When monoclinic SnGe$_2$Si$_5$ (space group Pm) is calculated with PBE, the shear modulus (Hill average) is 51.56 GPa, the Young's modulus (Hill average) is 124.9 GPa and the energy of mixing from Sn3Si5 and Ge3Si5 in the Pm structure is 15.37 meV/atom.
We ran PET-OMat-S (machine-learned potential) on monoclinic CoNi$_2$Al$_3$ (space group P2$_1$/m) and found that its shear modulus (Hill average) is 69.73 GPa and its Young's modulus (Hill average) is 182.8 GPa.
When trigonal Hf$_2$Sn$_3$S$_7$Se$_3$ (space group P3m1) is calculated with PET-OMAD-S+D3(BJ) (machine-learned potential), the shear modulus (Hill average) is 27.73 GPa, the Young's modulus (Hill average) is 69.05 GPa, the elastic constant C11 is 129.0 GPa, the elastic constant C12 is 34.71 GPa, the elastic constant C13 is 20.03 GPa and the elastic constant C33 is 48.68 GPa.
When Cd2HgSeTe2 (space group P3m1) is calculated with PET-OMAD-S (machine-learned potential), the shear modulus (Hill average) is 13.91 GPa, the Young's modulus (Hill average) is 37.69 GPa, the elastic constant C11 is 66.76 GPa, the elastic constant C12 is 34.27 GPa, the elastic constant C13 is 29.01 GPa and the elastic constant C33 is 71.43 GPa.
We ran PET-OMAD-S+D3(BJ) (machine-learned potential) on tetragonal ZnCdS$_2$ (space group P$\bar{4}$m2) and found that its shear modulus (Hill average) is 23.33 GPa, its Young's modulus (Hill average) is 63.21 GPa, its energy of mixing from ZnS and CdS in the F-43m structure is 14.04 meV/atom, its Poisson's ratio (Hill average) is 0.355, its longitudinal speed of sound in a polycrystal is 4.681 km/s and its transverse speed of sound in a polycrystal is 2.220 km/s.
We ran LDA on orthorhombic Sn$_3$PbSSe$_2$Te (space group Pmmm) (remark: doubtful) and found that its shear modulus (Hill average) is 28.11 GPa, its Young's modulus (Hill average) is 72.62 GPa, its Poisson's ratio (Hill average) is 0.292, its longitudinal speed of sound in a polycrystal is 3.717 km/s, its transverse speed of sound in a polycrystal is 2.015 km/s and its elastic Debye temperature is 224.8 K.
When monoclinic Ti$_2$FeNi$_3$O$_8$ (space group C2/m) is calculated with CHGNet 0.3.0 (machine-learned potential), the shear modulus (Hill average) is 26.56 GPa, the Young's modulus (Hill average) is 74.93 GPa, the highest zone-centre vibration of the computed cell is 869.3 cm⁻¹, the energy of mixing from Fe3Ni3O8 and Ti3Ni3O8 in the R-3m structure is -66.36 meV/atom, the Poisson's ratio (Hill average) is 0.411 and the longitudinal speed of sound in a polycrystal is 5.975 km/s.
We ran PBEsol on rhombohedral Sc$_3$InAlN$_5$ (space group R3m) and found that its shear modulus (Hill average) is 140.1 GPa, its Young's modulus (Hill average) is 344.6 GPa, its elastic constant C11 is 414.3 GPa and its elastic constant C12 is 124.1 GPa.
We ran PET-OMat-S (machine-learned potential) on tetragonal Fe$_2$CoPd (space group P4/mmm) and found that its shear modulus (Hill average) is 58.59 GPa, its Young's modulus (Hill average) is 157.7 GPa, its elastic constant C11 is 229.0 GPa, its elastic constant C12 is 110.6 GPa, its elastic constant C13 is 158.5 GPa and its elastic constant C33 is 232.0 GPa.
When monoclinic Nb$_2$Br$_7$Cl (space group Cm) is calculated with PBE+D3(BJ), the shear modulus (Hill average) is 8.64 GPa, the Young's modulus (Hill average) is 21.93 GPa, the highest zone-centre vibration of the computed cell is 290.8 cm⁻¹ and the energy of mixing from NbCl4 and NbBr4 in the C2/m structure is 5.981 meV/atom.
We ran PBEsol on trigonal InBPSb (space group P3m1) and found that its shear modulus (Hill average) is 47.43 GPa, its Young's modulus (Hill average) is 118.2 GPa, its elastic constant C11 is 145.2 GPa, its elastic constant C12 is 42.82 GPa and its elastic constant C13 is 29.90 GPa.
When TaNb5N6 (space group P-6m2) is calculated with PET-OMat-S (machine-learned potential), the shear modulus (Hill average) is 212.9 GPa, the Young's modulus (Hill average) is 523.0 GPa, the elastic constant C11 is 586.4 GPa, the elastic constant C12 is 184.0 GPa, the elastic constant C13 is 151.4 GPa and the elastic constant C33 is 754.2 GPa.